{"formula": "underdense amorphous InGaZnO4 of density 4.75 g/cm³", "case": "Ga atom (bonded to 4 O at 1.80 to 1.93 Å), no defects, quench #5", "xc": "LAK on r2SCAN geometries", "remark": "such values missed their lab check; a learned potential made the glass; the sign means little, as η is near 1", "⁷¹Ga quadrupole coupling C_Q (eQV_zz/h) [MHz]": -22.9}
{"formula": "α-SiO2(0001) (quartz) with 9.7 geminal Si–OH groups per nm²", "case": "surface O atom (bonded to 2 Si; 2.3 Å below the surface's top heavy atom; one of 7 alike)", "xc": "r2SCAN ΔSCF on r2SCAN+rVV10 geometries", "remark": "its lab check passed, but had no case like this", "O 1s core-electron binding energy (CEBE) relative to vacuum after calibration to a single measured line [eV]": 538.12, "O 1s BE shift from the substrate signal [eV]": 0.11, "O 1s BE shift from the substrate line (initial-state part only) [eV]": 0.04, "relaxation contribution to the O 1s chemical shift with respect to the substrate peak [eV]": 0.07}
{"formula": "Zr-doped rutile TiO2 (1 Zr replacing Ti in 8 formula units)", "case": "(110) film clamped to the lattice of RuO2, space group P1, the ideal rutile cell's axes a ≤ b, single domain at 0 K and fixed strain", "xc": "GGA-PBEsol", "remark": "the same calculation in r2SCAN+rVV10 missed its lab check; functionals give different space groups; for one orientation of the dopants; seems to include a switch that may be irreversible; the cell is polar, so this may be a frozen ferroelectric's response; r2SCAN+rVV10 missed a lab check of how strain shifts anatase's soft mode; undoped rutile TiO2 comes out much too soft", "induced out-of-plane polarisation at a field of 1 MV/cm, in the softer sense [μC/cm2]": 34.00, "out-of-plane energy storage density at 1 MV/cm (softer polarity) [J/cm³]": 14.89}
{"formula": "WF5 + OH dissociation channel of the isolated WF5(OH) molecule", "xc": "r2SCAN-D4//ωB97X-D3(BJ)", "remark": "not checked against measurements", "BDE at 0 K [eV]": 4.39}
{"formula": "H-terminated Si(100)-(2×1), one H per surface dimer atom", "case": "reaction Si-H* + aniline → Si-NHPh* + H2, 1.18 nm² of surface per supercell", "xc": "ωB97M-V//r2SCAN+rVV10", "remark": "not checked against measurements", "E(adsorbed products) − E(separated reactants) [eV]": -0.47, "ΔE_rxn (separated reactants → separated products) [eV]": -0.38, "by-product desorption energy [eV]": 0.09}
{"formula": "bare α-Al2O3(0001)", "case": "F atom (bonded to Si; one of 2 alike) of intact adsorbed SiF4, coverage 0.73 per nm²", "xc": "r2SCAN ΔSCF on r2SCAN+rVV10 geometries", "remark": "its lab check passed, but had no case like this; partly dissociated, with a bond stretched by over 18%; a bond of the surface opens", "F 1s XPS binding energy referred to the vacuum level of the surface before adsorption and calibrated to a single measured peak [eV]": 692.24}
{"formula": "clean RuAl(110)", "case": "reacted MoCl5 (split into Cl4Mo (on Al and Ru) and Cl (on Al and Ru)), adsorbed at an areal density of 1.00/nm²", "xc": "r2SCAN on r2SCAN+rVV10 geometries", "remark": "other products may be lower", "adsorbate-modified work function [eV]": 4.91}
{"formula": "Rh", "sg": "Fm-3m", "case": "S trapped at a vacancy, S next to 8 Rh, including the vacancy's formation, S taken from S2 gas", "xc": "r2SCAN+rVV10 on rescaled r2SCAN geometries", "remark": "not checked against measurements", "solution energy E_sol excluding zero-point energy [eV]": 0.25, "ΔE_sol (with r2SCAN ZPE correction) [eV]": 0.26}
{"formula": "Al(111) with 3.6 Br per nm² on its terrace", "case": "etch step *AlBr2 + *Br → AlBr3(g) (the Al is an adatom, and takes Br from the terrace), 1.10 nm² cell", "xc": "RPBE//r2SCAN+rVV10", "remark": "not checked against measurements", "reaction energy including product desorption [eV]": 0.00, "energy change of the surface reaction up to the adsorbed products, without desorption [eV]": -0.30, "E_des of the gaseous product [eV]": 0.30}
{"formula": "the gas-phase dissociative electron attachment e⁻ + GeMe3Et → GeMe3 + C2H5⁻", "xc": "ωB97M-V//ωB97X-D3(BJ)", "remark": "not checked against measurements", "thermodynamic energy threshold E_thr at 0 K [eV]": 3.51}
{"formula": "CF3COOH on H-terminated Si0.5Ge0.5(100)-(2×1), with one H per dimer atom", "case": "coverage 0.82 per nm², reacted: C2H2O2F3 (with H from the surface, on Si)", "xc": "HSE06-D3//r2SCAN+rVV10", "remark": "not checked against measurements; one random arrangement of the alloy; other products may be lower", "E_ads for reactive adsorption from the gas phase (negative if exothermic) [eV]": -1.54}
{"formula": "gas-phase ion-pair formation e⁻ + MoCp(CO)3 → MoCp(CO)2⁻ + CO⁺ + e⁻", "xc": "ωB97M-V//ωB97X-D3(BJ)", "remark": "not checked against measurements", "thermodynamic energy threshold E_thr at 0 K [eV]": 14.70}
{"formula": "O/Ru(10-10) with 2.2 O atoms nm⁻² adsorbed on the originally clean surface", "case": "reaction H2O(g) → O(surface) + H2(g), periodic surface cell, 0.92 nm² in area", "xc": "rev-vdW-DF2//r2SCAN+rVV10", "remark": "r2SCAN+rVV10 missed its lab check; r2SCAN+rVV10's magnetism here may be an artefact", "average ΔE of reaction over the coverage range from zero to the present coverage [eV]": -0.47}
{"formula": "Si-terminated bare CoSi2(111) surface (outermost trilayer Si-Co-Si)", "case": "surface Co atom (bonded to 7 Si, and to Al of the adsorbate; 0.6 Å below the adsorbate-free surface's top heavy atom) beside intact adsorbed AlMe2(OiPr), adsorbed at an areal density of 0.91/nm²", "xc": "r2SCAN ΔSCF on r2SCAN+rVV10 geometries", "remark": "its lab check passed, but had no case like this; at best metastable, as a reacted form is lower", "Co 2p3/2 BE shift from the substrate signal [eV]": -0.02, "Co 2p3/2 BE shift from the substrate line (initial-state part only) [eV]": 0.05, "relaxation contribution to the Co 2p3/2 chemical shift with respect to the substrate peak [eV]": -0.07}
{"formula": "CH3CHO* ⟶ CH3CO* + H* dissociation on the mixed Ru/Si-terminated (110) facet of RuSi (CsCl type)", "xc": "harmonic transition-state theory on rev-vdW-DF2", "remark": "this method missed its lab check on barriers", "log10(k_1/s⁻¹), forward step, T = 200 °C": 10.8, "log10(k_1/s⁻¹), forward step, T = 300 °C": 11.3, "log10(k_1/s⁻¹), forward step, T = 400 °C": 11.6, "log10 of the reverse rate constant in s⁻¹ at 300 °C, per site at unit coverages": 7.7, "log10 of the reactive sticking coefficient at 300 °C": -0.8}
{"formula": "WBr5* + H* → WBr4* + HBr* on Si-terminated tetragonal WSi2(112)", "xc": "r2SCAN+rVV10//rev-vdW-DF2", "remark": "this method puts whole depositions too far uphill; the surface itself rearranges", "reaction energy E_rxn, non-interacting separate adsorbates [eV]": 1.66}
{"formula": "rock-salt ZrN", "sg": "Fm-3m", "case": "r2SCAN structure", "xc": "GGA-PBEsol", "G/A (ballistic) across (001) [×10¹⁵ S/m²]": 1.05, "G/A (ballistic) across (110) [×10¹⁵ S/m²]": 1.14, "G/A (ballistic) across (111) [×10¹⁵ S/m²]": 1.17}
{"formula": "gas-phase reaction Ti(NMe2)3(iPr-amd) → Ti(NMe2)3 + iPr-amd", "case": "iPr-amd: N,N'-diisopropylacetamidinato", "xc": "a collision-limit estimate on ωB97M-V//PBE0-D3(BJ)", "remark": "not checked against measurements", "upper-bound log10 k(p→∞) at 200 °C, with k in s⁻¹": -19.1, "upper-bound log10 k(p→∞) at 300 °C, with k in s⁻¹": -12.1, "upper-bound log10 k(p→∞) at 400 °C, with k in s⁻¹": -7.1}
{"formula": "gas-phase electron-impact dissociative ionization PbI4 + e⁻ → I⁺ + PbI3 + 2e⁻", "xc": "r2SCAN-D4//ωB97X-D3(BJ)", "remark": "not checked against measurements", "thermodynamic energy threshold E_thr at 0 K [eV]": 11.82}
{"formula": "scandium-doped monoclinic ZrO2, S.G. P21/c, 6.25% cation-site doping, O-site vacancies 1.56% compensating and 1.56% uncompensated", "case": "zero stress, one Zr30Sc2O62 special quasirandom structure (SQS)", "xc": "HSE06", "remark": "not checked against measurements", "calculated energy gap (counting any defect levels) [eV]": 2.29}
{"formula": "extra hydrogen atom in an interstitial position near the Al2O3/SiC(0001) boundary (4H polytype)", "case": "2.5 Å into the 4H-SiC from interface 1, the Si face, (0001), of 4H-SiC against Al2O3, bonded to 1 C + 1 Si at charge +1, bonded to 3 Si at charge -1", "xc": "TASK", "remark": "one site in one model; shallow levels aren't counted; its depth differs with its charge", "stable charge state at the VBM of 4H-SiC [e]": 1, "stable charge state at the CBM of 4H-SiC [e]": -1}
{"formula": "a-HfO2 (6.7 OH/nm²)", "case": "reaction O-H* + HfCp(NMe2)3 → O-Hf(C5H5)(NMe2)2* + HNMe2 (HfCp(NMe2)3 = (cyclopentadienyl)tris(dimethylamido)hafnium) at a full inhibitor layer of 2,2,6,6-tetramethyl-3,5-heptanedione (enol) (bound by Hthd + OH* → C11H19O2* + H2O; 1.7 per nm²), 1.19 nm² of surface per supercell", "xc": "rev-vdW-DF2//r2SCAN+rVV10", "remark": "not checked against measurements; from a constrained structure, not a true saddle; one patch of a glass that a learned potential made", "transition-state energy referenced to the reactants at infinite separation [eV]": 3.89, "barrier height measured from the adsorbed state [eV]": 4.56, "inhibitor-induced shift in transition-state energy (inhibited minus uninhibited surface, each at its best site) [eV]": 5.29}
{"formula": "the aqueous reaction HF + Si(OH)(GeH3)3 → SiF(OH)(GeH3)2 + GeH4", "case": "undissociated molecules at 1 mol/L in pure water, no explicit solvent", "xc": "LC-ωPBE-D3(BJ)/SMD//B3LYP-D4", "remark": "checked against only a few measurements; the continuum hydrates HF too weakly", "ΔG of reaction (25 °C) [kJ mol⁻¹]": -108.9}
{"formula": "w-CoO(0001) with a bridging OH density of 5.7 × 10¹⁴ cm⁻² (Co native oxide model)", "case": "reaction O-H* + HfCl4 → O-HfCl3* + HCl at a full inhibitor layer of aniline (bound by aniline + OH* → C6H6N* + H2O; 3.6 per nm²), 1.40 nm² supercell, gas pressure 10 Pa", "xc": "transition-state theory on r2SCAN+rVV10", "remark": "not checked against measurements; a higher saddle may lie on the way; from a constrained structure, not a true saddle; the rate leaves out the wait in a deeper state, so may be far too fast; with estimated vibrations", "Arrhenius activation energy of the reaction from the adsorbed state at 250 °C [eV]": 0.93, "log10 of the prefactor of the reaction from the adsorbed state in s⁻¹ at 250 °C": 13.1, "log10 of the forward rate constant from the adsorbed state (s⁻¹) at 250 °C": 4.1, "decadic logarithm of the reaction probability per incident molecule at 250 °C": 0.0}